First-principles data

[PBEsol on HSE06 geometries] amorphous SiO2 on amorphous InGaZnO4 (model 2), O vacancy with 2 N in place of 2 O beside it (charge 0; 1.3 Å into the amorphous InGaZnO4 from the interface; nearest its centre are Zn at 0.9 Å, N at 1.5 Å and N at 2.1 Å) in a stack (remark: atoms' shifts narrowly missed their lab check; one small model of the interface; includes a wider rearrangement of the stack; atoms move off their sites): defect-induced initial-state O 1s binding-energy shift averaged over 2 atoms 3.2 Å from the defect center = -0.15 eV, defect-induced O 1s core-level binding-energy shift without final-state effects, for an individual atom 3.3 Å from the defect centre = 0.35 eV, defect-induced Ga 2p core-level binding-energy shift without final-state effects, for an individual atom 3.3 Å from the defect centre = 0.38 eV, defect-induced O 1s core-level binding-energy shift without final-state effects, for an individual atom 3.5 Å from the defect centre = 0.30 eV, defect-induced In 3d core-level binding-energy shift without final-state effects, for an individual atom 3.7 Å from the defect centre = 0.21 eV, defect-induced O 1s core-level binding-energy shift without final-state effects, for an individual atom 3.7 Å from the defect centre = 0.02 eV
[PBEsol on HSE06 geometries] amorphous Hf0.5Zr0.5O2/amorphous SiO2 heterostructure, interstitial H (charge -1; 2.5 Å into the amorphous SiO2 from the interface; nearest its centre are H at 0.0 Å, Si at 1.4 Å and O at 2.3 Å) in a stack (remark: atoms' shifts narrowly missed their lab check; one small model of the interface): defect-induced O 1s core-level binding-energy shift without final-state effects, for an individual atom 3.4 Å from the defect centre = -0.06 eV, defect-induced initial-state O 1s binding-energy shift for one atom 3.7 Å from the defect center (lower-valued of 2 site types at that distance) = -0.25 eV, defect-induced initial-state O 1s binding-energy shift for one atom 3.7 Å from the defect center (higher-valued of 2 site types at that distance) = -0.03 eV
[PBEsol on HSE06 geometries] amorphous Al2O3/amorphous SiO2 heterostructure, O vacancy with added 2 H (charge +2; 3.0 Å into the amorphous Al2O3 from the interface; nearest its centre are H at 1.4 Å, O at 1.9 Å and Al at 2.0 Å) in a stack (remark: atoms' shifts narrowly missed their lab check; one small model of the interface): defect-induced initial-state O 1s binding-energy shift for one atom 3.8 Å from the defect center (lower-valued of 2 site types at that distance) = 0.90 eV, defect-induced initial-state O 1s binding-energy shift for one atom 3.8 Å from the defect center (higher-valued of 2 site types at that distance) = 1.16 eV, defect-induced O 1s core-level binding-energy shift without final-state effects, for an individual atom 3.9 Å from the defect centre = 1.26 eV, defect-induced O 1s core-level binding-energy shift without final-state effects, for an individual atom 4.4 Å from the defect centre = 1.30 eV, defect-induced O 1s core-level binding-energy shift without final-state effects, for an individual atom 4.7 Å from the defect centre = 0.99 eV, defect-induced Al 2p core-level binding-energy shift without final-state effects, for an individual atom 5.1 Å from the defect centre = 0.92 eV
[PBEsol on r2SCAN geometries] sandwich of non-crystalline HfO2 between TaN(001) slabs (oxygen content raised by 4.8 atoms per nm²), interstitial N (1.6 Å into the amorphous HfO2 from the electrode's outer plane; nearest its centre are N at 0.0 Å, Ta at 1.9 Å and Ta at 2.0 Å) in a stack (remark: atoms' shifts narrowly missed their lab check; one small model of the interface; the stack has a lower, rebuilt form; includes a wider rearrangement of the stack): defect-induced O 1s core-level binding-energy shift without final-state effects, for an individual atom 3.5 Å from the defect centre = -0.12 eV, defect-induced Ta 4f core-level binding-energy shift without final-state effects, for an individual atom 3.6 Å from the defect centre = -0.07 eV, defect-induced N 1s core-level binding-energy shift without final-state effects, for an individual atom 3.6 Å from the defect centre = 0.00 eV
[PBEsol on HSE06 geometries] SiO2 over Si3N4, N vacancy with added Cl (charge 0; 1.9 Å into the amorphous SiO2 from the interface; nearest its centre are Cl at 0.0 Å, Si at 2.1 Å and Si at 2.2 Å) in a stack (remark: atoms' shifts narrowly missed their lab check; one small model of the interface; atoms move off their sites): defect-induced O 1s core-level binding-energy shift without final-state effects, for an individual atom 2.9 Å from the defect centre = 0.70 eV, defect-induced initial-state O 1s binding-energy shift for one atom 3.1 Å from the defect center (lower-valued of 2 site types at that distance) = 0.06 eV, defect-induced initial-state O 1s binding-energy shift for one atom 3.1 Å from the defect center (higher-valued of 2 site types at that distance) = 0.25 eV, defect-induced initial-state N 1s binding-energy shift for one atom 3.2 Å from the defect center (lower-valued of 2 site types at that distance) = 1.01 eV, defect-induced initial-state N 1s binding-energy shift for one atom 3.2 Å from the defect center (higher-valued of 2 site types at that distance) = 1.14 eV, defect-induced N 1s core-level binding-energy shift without final-state effects, for an individual atom 3.3 Å from the defect centre = 0.60 eV
[PBEsol on HSE06 geometries] HfO2/SiO2 on Si(001), O vacancy (charge 0; 0.1 Å into the amorphous HfO2 from the SiO2/HfO2 interface nearest the channel's upper face; nearest its centre are Si at 1.3 Å, O at 1.7 Å and Hf at 2.1 Å) in a stack (remark: atoms' shifts narrowly missed their lab check; one small model of the interface; includes a wider rearrangement of the stack; atoms move off their sites): defect-induced initial-state O 1s binding-energy shift for one atom 2.8 Å from the defect center (lower-valued of 2 site types at that distance) = -0.39 eV, defect-induced initial-state O 1s binding-energy shift for one atom 2.8 Å from the defect center (higher-valued of 2 site types at that distance) = -0.13 eV, defect-induced initial-state O 1s binding-energy shift for one atom 2.9 Å from the defect center (lower-valued of 2 site types at that distance) = 0.61 eV, defect-induced initial-state O 1s binding-energy shift for one atom 2.9 Å from the defect center (higher-valued of 2 site types at that distance) = 1.94 eV, defect-induced Hf 4f core-level binding-energy shift without final-state effects, for an individual atom 3.0 Å from the defect centre = 0.05 eV, defect-induced O 1s core-level binding-energy shift without final-state effects, for an individual atom 3.0 Å from the defect centre = 0.13 eV
[PBEsol on HSE06 geometries] SiO2 on (11-20) 4H-SiC, Si vacancy (charge -2; 0.7 Å into the 4H-SiC from the interface; nearest its centre are C at 0.7 Å, Si at 1.3 Å and C at 1.7 Å) in a stack (remark: atoms' shifts narrowly missed their lab check; one small model of the interface; atoms move off their sites; not converged with the cell's size): defect-induced initial-state O 1s binding-energy shift for one atom 2.6 Å from the defect center (higher-valued of 2 site types at that distance) = -1.00 eV, defect-induced Si 2p core-level binding-energy shift without final-state effects, for an individual atom 2.9 Å from the defect centre = -0.73 eV, initial-state Si 2p BE shift due to the defect for the atom with the 3rd highest of 3 distinct values 3.0 Å from its center = -1.14 eV, defect-induced Si 2p XPS binding energy shift in the initial-state approximation for an atom located 3.0 Å from the center of the defect, ranked 2nd of the 3 types there in descending order of value = -0.74 eV, defect-induced Si 2p XPS binding energy shift in the initial-state approximation for the one atom of the highest-valued of 3 types located 3.0 Å from the center of the defect = -0.32 eV, defect-induced C 1s core-level binding-energy shift without final-state effects, for an individual atom 3.0 Å from the defect centre = -0.98 eV